Computed values

formula & symmetry & theory & remark & theoretical band gap [eV] & measured \\
\hline
Cu2GeTeS2 & Imm2, no. 44 & r²SCAN+rVV10 & - & 0.33 & - \\
yttrium zinc telluride Y4ZnTe3 & Cmmm, no. 65 & r²SCAN+rVV10 & - & 0.00 & - \\
alpha-Ga2O3 & R-3c & HSE & - & 4.62 & band gap = 5.1 eV (α, corundum) \\
Tb5AsSe5 & C2/m, no. 12 & r²SCAN & 4f levels left out & 0.00 & - \\
Ag2CdSiSe3S & Cm & HSE & - & 1.47 & - \\
Ca3Nb4O12F2 & R-3m, no. 166 & HSE & - & 4.27 & - \\
Ca3Ga2Hf2SiO12 & I4_1/acd, no. 142 & HSE & - & 5.75 & - \\
NaReO4 & I41/a & HSE & - & 5.41 & - \\